## MoNiB₂ (No. 11)
hybrid DFT (HSE06) results
calculated E_g: 0.0 eV

## A15 tungsten, Pb_W (12-fold site), sublattice concentration 1/32
DFT (r2SCAN) results
energy of substitution: 3.3 eV

## BaTeO4 (P21/c), (001) surface, 13.5 Å film
DFT (PBEsol) results
electron affinity (EA): 3.0 eV

## SnGe₆STe₆ (No. 8)
DFT (r2SCAN) results
cell parameter a: 7.822 angstrom
cell length b: 4.184 angstrom
lattice constant c: 24.12 angstrom

## ordered Ga₀.₅Al₀.₅Bi (No. 122), (1 1 0) slab, d_slab = 9.0 Å
hybrid DFT (HSE06) results
calculated E_g: 0.9 eV

## TaW₃S₅Te₃ (No. 6), V_Te (q = 0) (site 1 of 3), 24-atom cell, μ_i = μ_i(pure element)
hybrid DFT (HSE06) results
remark: doubtful: it includes the strain energy of another functional's geometry
energy of formation: 2.4 eV

## BaMg₂S₃ (No. 71)
GAM results
hole effective mass (harmonic mean over directions): 0.583 mₑ

## ordered Cd₀.₂Hg₀.₂Zn₀.₆Te (No. 160), (11-20) slab, d_slab = 8.8 Å
hybrid DFT (HSE06) results
mean nearest-neighbour (NN) spacing: 2.666 angstrom
vertical distance between the film's topmost and bottommost nuclei: 7.624 angstrom
min. internuclear distance: 2.600 angstrom

## Cs2MgI4 (I4/mmm), (100) surface, 11.6 Å film
hybrid DFT (HSE06) results
specific surface energy: 0.1 J/m^2

## Sc2Mn2Ga2C (C2/m), (010) surface, 6.6 Å film
hybrid DFT (HSE06) results
calculated E_g: 0.0 eV

## pyrophyllite dehydroxylate (Al₂Si₄O₁₁), 2D slab, 2-layer
HSE06+D3 results
calculated E_g: 6.2 eV

## TaWS₃Se (No. 1), Cl_Se (next to 2 Ta and 1 W), sublattice concentration 1/4
r2SCAN+D3(BJ) results
energy of substitution: -1.0 eV

## Zn₁₂SbAs₇O₂₄ (No. 1)
SevenNet-0+D3(BJ) (machine-learned potential) results
VRH shear modulus G: 14.41 GPa
Hill-averaged Young's modulus: 36.01 GPa
frequency of the highest optical mode at Γ in the computed cell: 751.6 cm-1
alloy formation enthalpy from the P21/c parent compounds Zn₃As₂O₆ and Zn₃Sb₂O₆: 1.482 meV per atom
ν (Hill average): 0.249
longitudinal wave velocity of the polycrystalline aggregate: 3.095 km/s

## IrNi₂Sb₆ (No. 162), (10-10) slab, d_slab = 11.5 Å
r2SCAN+rVV10 results
DOS within ~0.2 eV of E_F: 0.511 states/eV per atom

## GaBNP (P3m1), (11-20) surface, 7.9 Å film
PET-OMat-S (machine-learned potential) results
specific surface energy: 1.0 J/m^2

## ScRuGa (No. 189), Sc_Ru (q = 0), 27-atom cell, μ_i = μ_i(pure element)
rMS-RPBEl results
remark: doubtful: it includes the strain energy of another functional's geometry
energy of formation: 1.1 eV

## Ba3Au8Sn3 (C2/m), Cu substituting for Au (8-fold site), 4.17% Cu
hybrid DFT (HSE06) results
DOS within ~0.4 eV of E_F: 0.358 states/eV per atom

## Sr₅N₂S₂ (No. 12), (0 1 0) slab, d_slab = 4.9 Å
DFT (LDA) results
remark: doubtful: it includes the strain energy of another functional's geometry
specific surface energy: 0.7 J/m^2

## SrIr2Ge2 (I4/mmm), Ru substituting for Ir, 1 in 10
r2SCAN+SOC results
DOS within ~0.4 eV of E_F: 0.279 states/eV per atom

## TiCl2, Zr substituting for Ti in a sheet, 1 in 12
HISS results
electron affinity (EA): 3.1 eV

## Ti₅Sn₃ (No. 193)
SG4 results
DOS within ~0.4 eV of E_F: 0.962 states/eV per atom

## Cu₂AgAl₃ (No. 123)
vdW-DF3-opt2 results
DOS within ~0.4 eV of E_F: 0.310 states/eV per atom

## Sr2CoNbO6 (Fm-3m), Hf substituting for Nb, 1 in 4
DFT (r2SCAN) results
remark: doubtful: the cells may be in different spin or electronic states, so their differences needn't come from the stated change
M_tot per cell: 17 μB
largest single-site spin moment (m_max): 3.195 μB

## AgCuF6 (P312)
N12 results
largest single-site spin moment (m_max): 0.608 μB